First-principles data

5-layer stack of WS2 in AbA CaC AbA BaB AbA stacking, stacking order: bottom → top, anions: uppercase
functional: rev-vdW-DF2
remark: not checked against measurements
van der Waals gap between the facing atomic planes of layers 1 and 2 from the bottom: 3.051 Å
van der Waals gap between the facing atomic planes of layers 2 and 3 from the bottom: 3.050 Å
van der Waals gap between the facing atomic planes of layers 3 and 4 from the bottom: 3.055 Å
van der Waals gap between the facing atomic planes of layers 4 and 5 from the bottom: 3.056 Å

AbA BcB AbA BcB AbA polytype of 5-layer WSe₂, stacking order: bottom → top, anions: uppercase
functional: r²SCAN+rVV10
van der Waals gap between the facing atomic planes of layers 1 and 2 from the bottom: 3.275 Å
van der Waals gap between the facing atomic planes of layers 2 and 3 from the bottom: 3.269 Å
van der Waals gap between the facing atomic planes of layers 3 and 4 from the bottom: 3.269 Å
van der Waals gap between the facing atomic planes of layers 4 and 5 from the bottom: 3.275 Å

a 3-layer stack of WSi2N4 in AbBcBbA CaAbAaC AbBcBbA stacking, sites lettered from the bottom, anions in capitals
functional: optB86b-vdW
remark: not checked against measurements
van der Waals gap between the facing atomic planes of layers 1 and 2 from the bottom: 2.989 Å
van der Waals gap between the facing atomic planes of layers 2 and 3 from the bottom: 2.989 Å

a stack of α-In2Se3-type Ga2Se3 (fourfold side down), α-In2Se3-type Ga2Se3 (fourfold side up) and α-In2Se3-type Ga2Se3 (fourfold side down) (bottom to top) in AbBcA BaCcB CaAbC stacking, sites lettered from the bottom, anions in capitals
functional: optB86b-vdW
remark: not checked against measurements
van der Waals gap between the facing atomic planes of layers 1 and 2 from the bottom: 3.095 Å
van der Waals gap between the facing atomic planes of layers 2 and 3 from the bottom: 3.211 Å

5-layer stack of BN in Ab Ca Ac Ba Ab stacking, stacking order: bottom → top, anions: uppercase
functional: rev-vdW-DF2
remark: not checked against measurements
van der Waals gap between the facing atomic planes of layers 1 and 2 from the bottom: 3.269 Å
van der Waals gap between the facing atomic planes of layers 2 and 3 from the bottom: 3.275 Å
van der Waals gap between the facing atomic planes of layers 3 and 4 from the bottom: 3.259 Å
van der Waals gap between the facing atomic planes of layers 4 and 5 from the bottom: 3.285 Å

stack of MoSe2, WSe2 and WSe2 (bottom to top) in AbA CaC BcB stacking, bottom-up stacking notation, uppercase anions, strained into a commensurate 1×1 cell
functional: DFT-LDA
remark: not checked against measurements
van der Waals gap between the facing atomic planes of layers 1 and 2 from the bottom: 3.056 Å
van der Waals gap between the facing atomic planes of layers 2 and 3 from the bottom: 3.083 Å

a 4-layer stack of H-MoTe2 in AbA BaB AbA BaB stacking, sites lettered from the bottom, anions in capitals
functional: rev-vdW-DF2
remark: not checked against measurements
van der Waals gap between the facing atomic planes of layers 1 and 2 from the bottom: 3.405 Å
van der Waals gap between the facing atomic planes of layers 2 and 3 from the bottom: 3.410 Å
van der Waals gap between the facing atomic planes of layers 3 and 4 from the bottom: 3.405 Å

stack of α-In2Se3 (fourfold side up), α-In2Se3 (fourfold side down) and α-In2Se3 (fourfold side down) (bottom to top) in AcBbA BaAcB AbBcA stacking, stacking order: bottom → top, anions: uppercase
functional: optB86b-vdW
remark: not checked against measurements; rough, as the gap is nearly or fully closed
van der Waals gap between the facing atomic planes of layers 1 and 2 from the bottom: 3.080 Å
van der Waals gap between the facing atomic planes of layers 2 and 3 from the bottom: 2.987 Å

5-layer stack of MoS2 in AbA CaC BcB CaC AbA stacking, stacking order: bottom → top, anions: uppercase
functional: optB86b-vdW
remark: not checked against measurements
van der Waals gap between the facing atomic planes of layers 1 and 2 from the bottom: 3.035 Å
van der Waals gap between the facing atomic planes of layers 2 and 3 from the bottom: 3.035 Å
van der Waals gap between the facing atomic planes of layers 3 and 4 from the bottom: 3.035 Å
van der Waals gap between the facing atomic planes of layers 4 and 5 from the bottom: 3.035 Å

a 3-layer stack of GaSe in AbbA BccB CaaC stacking, sites lettered from the bottom, anions in capitals
functional: r²SCAN+rVV10
van der Waals gap between the facing atomic planes of layers 1 and 2 from the bottom: 3.309 Å
van der Waals gap between the facing atomic planes of layers 2 and 3 from the bottom: 3.309 Å

AbA BcB AbA BcB AbA polytype of 5-layer MoSe₂, stacking order: bottom → top, anions: uppercase
functional: DFT-LDA
remark: not checked against measurements
van der Waals gap between the facing atomic planes of layers 1 and 2 from the bottom: 3.039 Å
van der Waals gap between the facing atomic planes of layers 2 and 3 from the bottom: 3.049 Å
van der Waals gap between the facing atomic planes of layers 3 and 4 from the bottom: 3.049 Å
van der Waals gap between the facing atomic planes of layers 4 and 5 from the bottom: 3.039 Å

4-layer stack of InSe in AbbA BccB CbbC BaaB stacking, stacking order: bottom → top, anions: uppercase
functional: DFT-LDA
remark: not checked against measurements
van der Waals gap between the facing atomic planes of layers 1 and 2 from the bottom: 2.876 Å
van der Waals gap between the facing atomic planes of layers 2 and 3 from the bottom: 2.953 Å
van der Waals gap between the facing atomic planes of layers 3 and 4 from the bottom: 2.877 Å

three-layer MoS₂/WS₂/WS₂ vdW heterostack with MoS₂ at the bottom and stacking order AbA-CaC-AbA, bottom-up stacking notation, uppercase anions, strained into a commensurate 1×1 cell
functional: DFT-LDA
remark: not checked against measurements
van der Waals gap between the facing atomic planes of layers 1 and 2 from the bottom: 2.912 Å
van der Waals gap between the facing atomic planes of layers 2 and 3 from the bottom: 2.941 Å

a 5-layer stack of GaS in AbbA BccB CaaC AbbA BccB stacking, sites lettered from the bottom, anions in capitals
functional: rev-vdW-DF2
remark: not checked against measurements
van der Waals gap between the facing atomic planes of layers 1 and 2 from the bottom: 3.128 Å
van der Waals gap between the facing atomic planes of layers 2 and 3 from the bottom: 3.132 Å
van der Waals gap between the facing atomic planes of layers 3 and 4 from the bottom: 3.132 Å
van der Waals gap between the facing atomic planes of layers 4 and 5 from the bottom: 3.129 Å